We ran r²SCAN+rVV10 on rev-vdW-DF2 geometries on an ordered monolayer of the phosphonic acid C6H6F9O3P (R-PO(OH)2 → RPO3H* + ½ H2, R = 1H,1H,2H,2H-perfluorohexyl) on pristine (111) facet of Ir (3.14 molecules per nm², 2 per cell) (remark: not checked against measurements) and found that its work function of the bare surface is 5.65 eV.
We ran rev-vdW-DF2 on an ordered monolayer of the sulfonic acid C12H26O3S (R-SO3H → RSO3* + ½ H2, R = dodecyl) on bare Al(111) (4.15 molecules per nm², 2 per cell) (remark: not checked against measurements) and found that its work function of the bare surface is 4.23 eV.
When an ordered monolayer of the carboxylic acid C11H5F17O2 (R-COOH → RCOO* + ½ H2, R = 1H,1H,2H,2H-perfluorodecyl) on pristine (111) facet of Pt (2.5 molecules per nm², 1 per cell) is calculated with optB88-vdW on rev-vdW-DF2 geometries (remark: not checked against measurements; noisy by about 0.05 eV), the work function of the bare surface is 6.00 eV.
When an ordered monolayer of the amine C8H19N (R-NH2 → RNH2*, R = octyl) on pristine (0001) facet of Ti (3.85 molecules per nm², 2 per cell) is calculated with r²SCAN+rVV10 on rev-vdW-DF2 geometries (remark: not checked against measurements; r2SCAN+rVV10's magnetism here may be an artefact), the work function of the bare surface is 4.62 eV.
We ran optB88-vdW on rev-vdW-DF2 geometries on an ordered monolayer of the phosphonic acid C6H6F9O3P (R-PO(OH)2 → RPO3H* + ½ H2, R = 1H,1H,2H,2H-perfluorohexyl) on pristine (100) facet of Cu (2.63 molecules per nm², 1 per cell) (remark: not checked against measurements; noisy by about 0.05 eV) and found that its work function of the bare surface is 4.84 eV.
We ran BEEF-vdW on rev-vdW-DF2 geometries on an ordered monolayer of the phosphonic acid C10H6F17O3P (R-PO(OH)2 → RPO3H* + ½ H2, R = 1H,1H,2H,2H-perfluorodecyl) on clean θ-TaN(0001) (Ta-terminated) (2.69 molecules per nm², 1 per cell) (remark: not checked against measurements) and found that its work function of the bare surface is 5.25 eV.
When an ordered monolayer of the carboxylic acid C13H26O2 (R-COOH → RCOO* + ½ H2, R = dodecyl) on clean NiAl(110) (3.46 molecules per nm², 2 per cell) is calculated with optB88-vdW on rev-vdW-DF2 geometries (remark: not checked against measurements; noisy by about 0.05 eV), the work function of the bare surface is 4.88 eV.